Simulation summary

bare CoSi2(111), ending in a Si-Co-Si trilayer, reaction [C6H6N]* + Ru(tmm)(CO)3 → [C6H6N]Ru(tmm)(CO)2* + CO (Ru(tmm)(CO)3 = tricarbonyl(trimethylenemethane)ruthenium) at a full inhibitor layer of aniline (bound by aniline → C6H6N* + H*; 3.6 per nm²), less one molecule per cell,, 1.10 nm² cell, gas at 10 Pa; transition-state theory on rev-vdW-DF2//r2SCAN+rVV10 (remark: not checked against measurements; a lower path may exist; from a constrained structure, not a true saddle; with estimated vibrations); log10 of the reverse rate constant in s⁻¹ (250 °C) -4.9; log10 of the reaction probability per collision (250 °C) -24.5